DFT results

At the DFT (LDA) level, the (001) surface of NaIn2I3 in Immm (7.2 Å film) shows an electron affinity χ of 3.76 eV. According to DFT-HSE06, a (010)-oriented surface of Sc4NS in C2/m (5.0 Å thick film) has a calculated band gap of 0.00 eV.